DFT results

DFT-r2SCAN predicts that HfPt2Ag intermetallic (P4/mmm, tetragonal) has an average Bader volume per Hf atom of 12.0 Å³, an average Bader volume per Pt atom of 20.2 Å³ and an average Bader volume per Ag atom of 15.4 Å³.